{"formula": "TaW", "sg": "P4/nmm, No. 129", "case": "4/4 superlattice", "xc": "LDA", "average volume per atom [Å3/atom]": 16.2}
{"formula": "NiGa2", "sg": "P-3m1, No. 164", "xc": "PBEsol", "average volume per atom [Å3/atom]": 13.8}